DFT results

Within DFT-r2SCAN, a substitutional N atom complexed with a substitutional B atom in diamond cubic elemental silicon [Fd3̄m] (charge -1, C3v symmetry, local vibrational mode: the 2nd highest of 2, 2-fold degenerate) is found to have a harmonic wavenumber of 670 cm-1, a harmonic wavenumber (64-site cell, one k-point) of 656 cm-1 and a harmonic wavenumber (¹⁵N in place of ¹⁴N at the defect's N) of 653 cm-1.